Calculated properties

ωB97M-V//r²SCAN+rVV10 run on ZnEt2 adsorbed on bare diamond(100), with symmetric dimers (2×1), coverage 0.99 per nm², reacted: split into ZnC2H5 (on C) and C2H5 (on C), 1 Zn-C bond opened (remark: the same calculation in r2SCAN+rVV10 missed its lab check; other products may be lower) finished: reactive adsorption energy from the gas (negative if exothermic) = -4.35 eV
r²SCAN run on F_i near the a-HfO2/a-InGaZn4O7 interface, amorphous HfO2 layer, 4.6 Å away from interface 1, bonded to 2 hafnium atom(s) when the charge is +1 and 3 when it is -1 (remark: one site in one model; includes a wider rearrangement of the stack; involves a charge at which the stack's own anions bond to each other; its depth differs with its charge; the same calculation in HSE06 missed its lab check) finished: effective correlation energy U (charge 0) = -0.17 eV
HSE run on Ge4SeS3 (P-1, No. 2), molybdenum incorporated on the germanium sublattice, ordered alloy, Wyckoff position 2i, coordinated by 3 S at an average distance of 2.44 Å finished: zero phonon line (electron capture at charge +1) = 0.86 eV, relaxation energy (electron capture at charge +1) = 0.23 eV, mean phonon energy (electron capture at charge +1) = 26 meV, lower bound on the Huang Rhys factor (electron capture at charge +1) = 8.9, classical barrier to nonradiative capture (electron capture at charge +1) = 0.42 eV, emission peak if radiative (electron capture at charge +1) = 0.63 eV
rev-vdW-DF2 run on CH2C(CH)CH2 adsorbate on Al/Cu-terminated η2-CuAl(001) slab (axes b < c < a) (remark: this method missed its lab check) finished: formation energy (against CH4(g) and H2(g)) = 3.41 eV
HSE06 on r²SCAN+rVV10 geometries run on ZrO2 (polar orthorhombic Pca2₁) doped with Mg on 6.25% of the cation sublattice and charge-balanced by vacancies on 3.12% of O sites, film orientation (111), biaxial strain 0%, one Zr30Mg2O62 SQS, switching path: uniform, polar ↔ spacer layer swap (remark: not checked against measurements) finished: switching barrier = 29.9 meV per formula unit
GGA-PBEsol run on a single Zn adatom on Cu(100) (remark: the same calculation in r2SCAN+rVV10 missed its lab check on metal adatoms) finished: adsorption energy from the free atom (negative if bound) = -1.629 eV
r²SCAN+rVV10//rev-vdW-DF2 run on adsorbed COOH on a molybdenum (321) surface already covered with 1.2 ethylbenzene molecules per square nanometer, 1.67 nm² cell, PhEt: ethylbenzene (remark: the same calculation in rev-vdW-DF2 missed its lab check on clean surfaces) finished: formation energy (against H2O(g), CH4(g) and H2(g)) = 0.36 eV
PBE0-D3(BJ)/SMD//B3LYP-D4 run on Ge(OGeH3)2(OH)–OGeH3 + H2O (aqueous Ge–O cleavage, GeO2 cluster model), 3 additional explicit water molecules, pure water, associative mechanism (remark: this method missed its lab check) finished: Gibbs energy barrier at 25 °C (largest rise from the reactants or any minimum reached first) = 64.2 kJ/mol, log10 of the Eyring rate per bond in s⁻¹ (25 °C, in pure water) = 1.5
r²SCAN+rVV10 run on MFM capacitor at 0 V (ferroelectric: Pca21 Hf0.5Zr0.5O2 (111), both electrodes: Ir (111)), 6 cation planes thick, ordered alloy, fcc Ir strained to fit the film, abrupt single-domain model, polarization counted from cubic fluorite, with 1/2 O removed for each outermost cation at its top interface, polarized away from the top interface (remark: not checked against measurements) finished: shift of the top interface's electron barrier from the stoichiometric interface's = -0.15 eV
HSE run on Ge, arsenic–vacancy pair, N↑ − N↓ equivalent to 0 μB at q = -1 and 1 μB at q = -2 (remark: the spin is unsure; depends on the cell's size; from an extrapolated curve; such barriers missed their lab check, and real ones can be far lower) finished: classical capture barrier from the configuration-coordinate curves (electron capture at charge -1) = 0.21 eV
LAK on r²SCAN geometries run on GaAs (F-43m) with a substitutional calcium concentration of 1.4×10²¹ cm⁻³ (6.25% of the gallium sublattice), neutral dopants arranged periodically, fixed undoped r2SCAN cell, without spin-orbit interaction (remark: not checked against measurements) finished: energy of the conduction valley at L relative to the band edge (undoped host) = 0.276 eV, change on doping in the energy of the conduction valley at L relative to the band edge = -0.027 eV
optB88-vdW//rev-vdW-DF2 run on elementary step SiH3Cl* → SiH3* + Cl* on CoSi2(111) (Si termination) with 1,4-diisopropyl-1,4-diazabutadiene pre-adsorbed at 0.7 per nm², 1.49 nm² cell, iPr-dad: 1,4-diisopropyl-1,4-diazabutadiene (remark: the same calculation in rev-vdW-DF2 missed its lab check on clean surfaces' barriers; the clean surface's cell may differ in width; it binds differently on the clean surface) finished: energy of the transition state less that on the clean surface, both relative to the gas = -0.06 eV
HSE06 on r²SCAN geometries run on amorphous oxide with a metal composition of In:Ga:Zn = 5:1:3, O atom (bonded to 1 In and 2 Ga; 3.64 Å from the defect) at an O vacancy with one H 2.5 Å away (charge -1; as H on metal; the missing O was bonded to 2 In, 1 Ga and 1 Zn; the metals nearest to the vacant site are In at 1.8 Å, In at 1.9 Å, In at 2.7 Å, In at 3.3 Å and Ga at 3.6 Å) (remark: such values missed their lab check; a learned potential made the glass; it may ionize in a larger cell; metals trap two of the electrons, and in HSE06 such forms are almost never as stable as charge +1) finished: quadrupole coupling C_Q of ¹⁷O = 3.85 MHz
PBEsol on HSE06 geometries run on β-Ga2O3 (C2/m), Be on Ga's site next to Si on Ga's site, charge +1, spin 1/2, on the Ga site with 4 O at a mean 1.84 Å and the Ga site with 4 O at a mean 1.84 Å, about Cs symmetry, nucleus: Ga with 6 O at 1.92 to 2.08 Å, 4.2 Å from the atom with the most spin, mean of 2 alike finished: quadrupole coupling eQVzz/h of ⁶⁹Ga = 20.2 MHz, net spin on the atom (in its Voronoi cell) = 0.000 electrons
LC-ωPBE-D3(BJ)/SMD//B3LYP-D4 run on aqueous-phase reaction of HF with SiF3-SiH(SiH3)2 (Si cluster model) that breaks the Si-Si bond, 3 additional explicit water molecules, 1 M etchant, associative mechanism (remark: this method missed its lab check; B3LYP-D4 and ωB97M-V disagree, so the saddle may be misplaced; a lower path may exist) finished: Gibbs energy barrier at 25 °C (largest rise from the reactants or any minimum reached first) = 105.5 kJ/mol, log10 of the Eyring rate per bond in s⁻¹ (25 °C, 1 mol/L of etchant) = -5.7
RPBE run on an N dangling bond (backed by two Ga and one Al) near the interface of SiO2 on the polar faces of Al0.25Ga0.75N, 0.8 Å into the Al0.25Ga0.75N from interface 2, the N face, (000-1), of Al0.25Ga0.75N against SiO2, total charge 0, reaction: N-H + H′2 → N-H′ + HH′ (remark: one path at one site in one model; not checked against measurements) finished: forward barrier = 2.33 eV, reverse barrier = 2.33 eV, reaction energy (final less initial state) = 0.00 eV